Computed values

Formula & Space group & System & Method & Remark & Result \\
\hline
Sr2ZrSnO6 & I4/m & on the lattice of Sr2TiSnO6 & DFT-PBEsol & - & calculated direct band gap 4.720 eV \\
SnPI & Cm, No. 8 & - & PET-MAD-S 1.6+D3(BJ) (machine-learned potential) & - & volume 30.8 A^3/atom \\
Ta2NbWRu4 & P4mm & at 4 GPa & DFT-r2SCAN & - & density of electronic states g(E) within roughly 0.2 eV on either side of the Fermi level 0.846 states/eV per atom \\
Li6PBi & P-6m2 & +1.5% biaxial strain in the (0001) plane & PBE+D3(BJ) & - & volume 17.1 A^3/atom \\
Ge$_2$Sb$_2$Se$_2$Te$_3$ & Cm, No. 8 & (100) biaxial strain, ε = +0.75% & DFT-PBEsol & - & E$_{strain}$ 0.949 meV atom⁻¹; mean in-plane normal stress in the tension-positive convention 0.814 GPa \\
FeCoPdAu & Pmmm & - & DFT-PBE & - & density of electronic states g(E) within roughly 0.2 eV on either side of the Fermi level 0.823 states/eV per atom; Fermi-surface average of v$_F$ 3.186 10⁵ m/s; spin polarisation of the electronic states near the Fermi level -63.90 %; max. atomic spin moment m$_s$ 2.966 μ_B \\
BaYMn$_2$O$_5$ & P4/mmm, No. 123 & +2.4% [001] uniaxial strain, lateral dimensions fixed & DFT-PBEsol & not the ground state & mean nearest-neighbour (NN) spacing 2.107 Å; minimum first-shell coordination distance d$_{min}$ of Mn 1.960 Å; longest center-to-vertex distance in the Mn coordination polyhedron 2.055 Å \\
Y$_2$O$_2$Te & I4/mmm, No. 139 & (001) biaxial strain, ε$_∥$ = +2%, ε$_⊥$ = 0 & DFT-r2SCAN & - & m$_h$* (harmonic average over directions) 0.461 m₀; E$_{strain}$ 10.92 meV atom⁻¹; mean in-plane normal stress in the tension-positive convention 4.426 GPa \\